Calculated properties

We ran one-shot HSE06 on r2SCAN+rVV10 orbitals and geometries on a substrate-free HfO2 film 6 cation layers thick, cut parallel to the (110) plane of the tetragonal P42/nmc crystal (clean surfaces, relaxed under symmetry constraints at biaxial strain ε = +1.5%, indices of the 3.6 × 3.6 × 5.2 Å bulk cell) (remark: not checked against measurements; keeps its phase only while its symmetry is held; the k-mesh can miss a band edge) and found that its ionisation energy (mean of both faces) is 8.06 eV, its electron affinity (mean of both faces) is 3.02 eV and its calculated band gap (counting any surface states) is 5.03 eV.